{"compound": "α-aluminium oxide", "space_group": "R-3c, no. 167", "system": "La-La pair (LaAl–LaAl), charge +1, spin 1/2, about C1 symmetry, nucleus: Al with 6 O at 1.85 to 1.99 Å, 1.87 Å from the atom with the most spin", "method": "DD-PBE0 on HSE06 geometries", "²⁷Al nuclear quadrupole coupling constant (NQCC) [MHz]": 2.47, "Voronoi spin population of the atom [electrons]": -0.006}
{"compound": "wurtzite aluminium nitride", "space_group": "P6_3mc, no. 186", "system": "Be-Ti pair (BeAl–TiAl), charge -1, spin 1/2, about Cs symmetry, nucleus: Al with 4 N at 1.85 to 1.90 Å, 3.22 Å from the atom with the most spin, mean of 2 alike", "method": "r²SCAN on HSE06 geometries", "remark": "the sign means little, as η is near 1", "²⁷Al nuclear quadrupole coupling constant (NQCC) [MHz]": -2.25}